DFT results

| formula | symmetry | system | theory | remark | result |
|---|---|---|---|---|---|
| Al4GaIr5 | P4/mmm | Va_Al^{0} (site 2 of 2), 40-atom cell, chemical potentials of the pure elements | HSE | doubtful: it includes the strain energy of another functional's geometry | formation energy E_f 1.78 eV |
| iron(II) tantalate | C2/m | Va_O^{0} (next to 1 Ta), 36-atom cell, chemical potentials of the pure elements | r²SCAN | doubtful: it includes the strain energy of another functional's geometry | formation energy E_f 6.59 eV |
| Pt4BaB4 | I4/m | - | PET-OMat-S (machine-learned potential) | - | formation energy per atom -0.39 eV/atom |
| ZnNaKO2 | C2/c | (110) face, 9.7 Å thick | HSE | - | ionisation energy 3.71 eV |
| Ga3AuBa2Ge4 | P-4m2 | - | r2SCAN+SOC | - | electronic DOS in a window of about ±0.4 eV centered on the Fermi energy 0.313 states/eV per atom |
| GaPd2La | R-3m | (11-20) face, 4.4 Å thick | GGA-PBEsol | - | WF 3.85 eV |
| CoTiSi | P-62m | Mn_Si (next to 6 Co and 3 Ti), 1 in every 9 substituted | r²SCAN | - | electronic DOS in a window of about ±0.4 eV centered on the Fermi energy 0.627 states/eV per atom; spin polarization near the Fermi level 0.65 %; net spin magnetic moment per cell 1.973 μ_B; maximum spin magnetic moment on a single atom 2.733 μ_B |
| RbCaCl3 | R3c | - | HSE | - | theoretical largest Eg near the Fermi energy 6.622 eV; theoretical HOMO-LUMO energy gap ΔEHL 6.622 eV |
| Pd5TiSi | P4/mmm | Pd_Si^{0}, calculated in a cell of 28 atoms | r²SCAN | - | mean outward NN displacement Δr around the defect 0.100 Å; maximum host-atom displacement 0.105 Å |
| Al3PdHf2 | P6_3/mmc | - | r²SCAN | - | lattice parameter a 5.297 Å; unit cell dimension c 8.330 Å |
| TiGaCr3Se8 | R3m | Se_i^{0}, calculated in a cell of 26 atoms | r²SCAN | - | maximum host-atom displacement 1.206 Å |
| Bi2Sb2S3Te3 | - | neutral Bi-on-Te antisite (next to 2 Bi and 1 Sb) in a sheet, 20-atom cell | HSE | doubtful | WF 5.30 eV |
| strontium yttrium oxide | Fd-3m | - | BLYP | - | formation energy per atom -3.73 eV/atom |
| TeAsCl | P3m1 | nanosheet, 3 layers thick | rVV10 | - | cleavage energy 0.79 J/m² |
| Ir6Ta7 | R-3m | (10-11) face, 8.9 Å thick | PET-OMat-S (machine-learned potential) | - | γ_surf 2.60 J/m² |
| NiPtHf2Si2 | R3m | (11-20) face, 6.3 Å thick | HSE | doubtful: the run may have ended in a false, metastable or unconverged electronic or spin state | theoretical band-gap energy 0.00 eV |
| HfTe2Cl2 | C2/m | - | rev-vdW-DF2 | - | formation energy per atom -1.17 eV/atom |
| 1T-vanadium disulfide | - | Ti_V, 1 in every 9 substituted | HSE06+D3(BJ) | - | electronic DOS in a window of about ±0.4 eV centered on the Fermi energy 0.070 states/eV per atom; spin polarization near the Fermi level 54.83 %; net spin magnetic moment per cell 8.017 μ_B; maximum spin magnetic moment on a single atom 1.123 μ_B |
| Au4Sr2Ge3As | P-4m2 | Va_Au^{0} (site 1 of 3), calculated in a cell of 30 atoms | r²SCAN | - | mean outward NN displacement Δr around the defect 0.043 Å; maximum host-atom displacement 0.214 Å |
| SnGeSe2 | - | nanosheet | rVV10 | - | ionisation energy 4.31 eV |
| Au2Sr3BaO | Immm | - | TM | doubtful: it includes the strain energy of another functional's geometry | alloy formation enthalpy from the I4/mmm parent compounds Ba4Au2O and Sr4Au2O 40.71 meV per atom |
| AlCu5Co2 | R-3m | - | BEEF-vdW | doubtful: it includes the strain energy of another functional's geometry | formation energy per atom 0.10 eV/atom |
| Ge3SSeTe | P1 | Va_Ge^{0} (next to 2 S, 3 Se and 1 Te), calculated in a cell of 36 atoms | HSE | - | theoretical largest Eg near the Fermi energy 0.677 eV; theoretical HOMO-LUMO energy gap ΔEHL 0.000 eV |
| Cu3Au | Pmmm | Au_Cu^{0} (next to 4 Au and 8 Cu), in the gold-rich limit, using a cell of 32 atoms | r²SCAN | - | formation energy E_f 0.15 eV |
| NiSrTeO6 | P312 | (11-20) face, 5.0 Å thick | LDA+U+SOC | - | theoretical band-gap energy 0.39 eV |
| AlZn2Rh4Hf | P4/mmm | Ag_Rh, 1 in every 16 substituted | r²SCAN | - | substitution energy 1.77 eV |
| Pd2In3 | P-3m1 | (11-20) surface, 9.1 Å film | HSE | - | theoretical band-gap energy 0.00 eV |
| Al2NiTi | P4/mmm | - | PBEsol+SOC | - | electronic DOS in a window of about ±0.2 eV centered on the Fermi energy 0.508 states/eV per atom |
| Cs3KSc2In2O8 | C2/m | - | HSE | - | formation energy per atom -2.08 eV/atom |
| Cu7In6 | R-3m | (10-11) surface, 8.9 Å film | r²SCAN | - | WF 4.25 eV |
| Co2Si | Pnma | (110) surface, 5.8 Å film | PBEsol+DMFT | - | highest long-lived on-site d-electron moment in the paramagnetic (PM) phase 0.826 μ_B; maximum short-time (τ = 0) d-shell moment 1.540 μ_B; mass enhancement factor 2.086 |
| BiNiSe | P2_13 | - | GGA-PBEsol | - | volume per atom 19.4 A^3/atom |